Simulation summary

| Compound | Space group | Case | Functional | Remark | Result |
|---|---|---|---|---|---|
| TiNbSi | P-62m | (10-10) surface, 5.9 Å film | PBEsol | - | vacuum work function 4.0 eV |
| orthorhombic GaCdNO(010) slab | Pca2_1 | 13.8-Å-thick slab | SevenNet-l3i5 (machine-learned potential) | - | γ_surf 0.7 J m-2 |
| orthorhombic Ga8AsSb7 | Amm2 | neutral gallium interstitial, supercell of 32 atoms | HSE06 | - | calculated largest eigenvalue gap in the neighborhood of the Fermi level 0.619 eV; calculated energy of the lowest unoccupied state relative to the highest occupied state 0.000 eV |
| AgZnInTe3 | Cm | (010) surface, 8.9 Å film | vdW-DF3-opt1 | - | E_vac − E_VBM 5.3 eV |
| orthorhombic Al3In2P2As3 | Imm2 | - | PBEsol | - | harmonic average of the effective mass of holes over crystal directions 0.204 m0; polycrystalline shear modulus in the Voigt-Reuss-Hill approximation 35.43 GPa; Hill-averaged Young's modulus 91.02 GPa; ν_VRH 0.285; hardness (Vickers, empirical estimate) 5.350 GPa |
| tetragonal NiPt4Ba2Ge3 | P-4m2 | neutral platinum vacancy (site 1 of 3), supercell of 30 atoms | r2SCAN | - | electronic density of states near the Fermi level (within about 0.4 eV) 0.751 states/eV per atom |
| hexagonal ZrSc2S3 | P6_3/mmc | - | r²SCAN+SOC | - | electronic density of states near the Fermi level (within about 0.4 eV) 0.440 states/eV per atom |
| YSi2 | P6/mmm | - | r2SCAN | - | electronic density of states near the Fermi level (within about 0.4 eV) 0.508 states/eV per atom |
| Pt4CuSn | C2/m | (010) surface, 9.4 Å film | r²SCAN+SOC | - | γ_surf 1.9 J m-2 |
| AlB2-type magnesium diboride | - | scandium on the magnesium site, 1 in every 24 substituted | HSE06 | - | substitutional energy -2.3 eV |
| Rb2CaSn2Se4 | C2/m | (010) surface, 6.2 Å film | PET-OMat-S (machine-learned potential) | doubtful: the cell's symmetry or starting geometry may have kept it from a lower structure | γ_surf 0.3 J m-2 |
| Cd2Zn3Se2Te3 | Cm | (010) surface, 8.6 Å film | PBEsol+D3 | - | E_vac − E_VBM 5.4 eV |
| TaNb4VN6 | R3 | neutral Nb vacancy (site 2 of 2), 48-atom cell | r2SCAN | - | average outward displacement of the defect's nearest neighbors 0.065 Å; maximum change in position of a host atom 0.074 Å |
| triclinic SnAu8Ca2 | P-1 | neutral gold vacancy (next to 4 Au and 2 Sn), supercell of 33 atoms | r2SCAN | - | electronic density of states near the Fermi level (within about 0.4 eV) 0.318 states/eV per atom |
| tetragonal LaSrF5 | P4/mmm | - | HSE06 | - | cell volume per atom 15 Å3/atom |
| chalcopyrite silver aluminum selenide | I-42d | ruthenium on the silver site, 1 in every 10 substituted | PBEsol | - | total magnetization of the cell 3 μB; largest on-site spin moment 1.829 μB |
| monoclinic RbBS3 | P2_1/c | cesium on the rubidium site, 1 in every 8 substituted | r²SCANh | - | calculated largest eigenvalue gap in the neighborhood of the Fermi level 3.435 eV; calculated energy of the lowest unoccupied state relative to the highest occupied state 3.435 eV |
| tetragonal WTaN(100) slab | P4/nmm | 6.1-Å-thick slab | rev-vdW-DF2 | - | vacuum work function 4.1 eV |
| NaLuSeS | P2/m | - | PET-OMAD-S (machine-learned potential) | - | cell volume per atom 23 Å3/atom |
| Fe3GaSn2 | P6/mmm | - | PBEsol+DMFT | - | largest paramagnetic-state d-shell local moment at long times 1.688 μB; largest instantaneous d-electron local moment 2.277 μB |
| monoclinic Ti10B5CSi4 | Pm | - | r2SCAN | - | density ρ 4.106 g/cm³; mean nearest-neighbour (NN) spacing 2.275 Å; a-axis lattice constant 5.461 Å; lattice parameter b 3.133 Å; c-axis length 15.64 Å; β (conventional cell) 96.77 ° |
| monoclinic Ti5ZrC6 | C2/m | phosphorus on the carbon site (site 1 of 2), 1 in every 18 substituted | HISS | - | electronic density of states near the Fermi level (within about 0.4 eV) 0.097 states/eV per atom |
| monoclinic LuSeO3F(010) slab | P2_1/m | 3.4-Å-thick slab | r2SCAN | - | electron affinity 2.3 eV |
| tetragonal NiPtRh2 | P4/mmm | iron on the nickel site, 1 in every 8 substituted | r2SCAN | - | a-axis lattice constant 3.775 Å; c-axis length 3.803 Å; mean distance between the dopant and its 12 nearest neighbours 2.681 Å; lattice volume change on a per-atom basis 0.314 % |
| orthorhombic ZnCdO2 | Cmmm | - | r2SCAN | - | a-axis lattice constant 7.892 Å; lattice parameter b 8.715 Å; c-axis length 3.382 Å |
| monoclinic HgCd2ZnMg2Te6 | Cm | - | PET-OMat-S+D3(BJ) (machine-learned potential) | - | polycrystalline shear modulus in the Voigt-Reuss-Hill approximation 12.81 GPa; Hill-averaged Young's modulus 34.71 GPa; largest normal-mode wavenumber at the simulation cell's Brillouin-zone center 263.7 1/cm; ΔE_mix vs. Cm Mg3Cd2HgTe6 and Cm Zn3Cd2HgTe6 3.451 meV per atom; ν_VRH 0.355; speed of sound (longitudinal, polycrystalline) 3.229 km s⁻¹ |
| LiLa2AuO2Se2 | P-4m2 | Cd substituting for Li, 1 in 4 | HSE06 | doubtful: it includes the strain energy of another functional's geometry | substitutional energy 3.0 eV |
| monoclinic VTi2N3 | P2_1/m | - | PET-OMAD-S (machine-learned potential) | - | bulk modulus B 271 GPa |
| tetragonal PdMoTi2 | P4/mmm | chromium on the molybdenum site, 1 in every 8 substituted | HSE06 | - | substitutional energy 1.3 eV |
| rhombohedral NiBaSe2O8 | R-3 | - | PBEsol | - | largest on-site spin moment 1.582 μB |
| Mg4NiCu | P4/mcc | - | r2SCAN | - | electronic density of states near the Fermi level (within about 0.4 eV) 0.376 states/eV per atom |
| trigonal V2ScBaO8 | P-3m1 | neutral barium interstitial, relative to the pure elements, supercell of 36 atoms | r2SCAN | - | E_f -9.9 eV |